* α-cristobalite SiO2 cut along the (101) plane and hydroxylated to 4.9 Q³ Si–OH groups per nm², etch step (*O)2SnF2 + HF(g) + H2O(g) → (*O)SnF3···*OH + H2O(g) (HF adding across the Sn-O back bond, with H2O as the proton's relay; once the site has reacted with 1 HF; Sn in place of the reacting Si atom; the site also has a dative bond to *OH), supercell cross-section 1.63 nm²: r2SCAN+rVV10 (remark: this method missed its lab check on barriers; a barrierless path may exist; a higher saddle may lie on the way; the saddle covers only a later part of the step) activation barrier (from the adsorbed state) 0.41 eV